[DFT (r2SCAN)] monoclinic HfO2 in P2_1/c, C substituting for O next to Sr substituting for Hf, charge -2, at a 3-fold site of O, C1 symmetry, atom: the defect's C, with 1 O, 3 Hf and 1 Sr as neighbours: Einstein frequency along the stiffest axis (all other atoms fixed) = 857 cm⁻¹, Einstein wavenumber along the intermediate principal axis (all other atoms fixed) = 538 cm⁻¹, Einstein wavenumber along the softest principal axis (all other atoms fixed) = 451 cm⁻¹
[DFT (r2SCAN)] 4H-SiC, N interstitial defect next to an O interstitial defect, 4H polytype, charge +1, Cs symmetry, atom: the defect's N, with 2 C and 1 Si as neighbours: Einstein frequency along the stiffest axis (all other atoms fixed) = 1176 cm⁻¹, Einstein wavenumber along the intermediate principal axis (all other atoms fixed) = 843 cm⁻¹, Einstein wavenumber along the softest principal axis (all other atoms fixed) = 172 cm⁻¹